Simulation summary

According to GGA-PBEsol, Co2Cu2NiAg (space group #8) (2 + 2 superlattice) has an average distance between Co and its 12 nearest neighbours of 2.533 Å and an average distance between Cu and its 12 nearest neighbours of 2.570 Å.